Computed values

| crystal | space group | system | functional | result |
|---|---|---|---|---|
| Ag2Te2Se | C2/m | - | optB88-vdW | average DOS within approximately ±0.2 eV of the Fermi level 0.622 states/eV per atom |
| Ca2PdAu intermetallic | Fm-3m, #225 | -0.5% isotropic strain within the (110) plane | GGA-PBEsol | average DOS within approximately ±0.2 eV of the Fermi level 0.467 states/eV per atom; average vF 6.861 10⁵ m/s; E_strained − E_unstrained 0.352 meV/atom; direction-averaged in-plane stress σip (positive for tension) -0.513 GPa |
| tin germanide (SnGe2) | Imm2, #44 | - | optB88-vdW | average DOS within approximately ±0.2 eV of the Fermi level 0.078 states/eV per atom |
| TiMoRu3Co3 intermetallic | P4mm, #99 | - | r²SCAN | average DOS within approximately ±0.2 eV of the Fermi level 1.078 states/eV per atom |
| barium aluminum silver germanide (BaAl2AgGe) | I4mm, #107 | - | HSE06 | average DOS within approximately ±0.2 eV of the Fermi level 0.269 states/eV per atom |
| VRh | P4/mmm | - | LDA | average DOS within approximately ±0.2 eV of the Fermi level 1.057 states/eV per atom; average vF 4.576 10⁵ m/s |
| Zr2MoPd intermetallic | P4/mmm, #123 | at the lattice parameters of Ta2MoPd | MS2 | average DOS within approximately ±0.2 eV of the Fermi level 0.574 states/eV per atom; average vF 3.648 10⁵ m/s |
| indium yttrium oxide (InYO2) | P63/mmc, #194 | - | r²SCAN | average DOS within approximately ±0.2 eV of the Fermi level 0.195 states/eV per atom |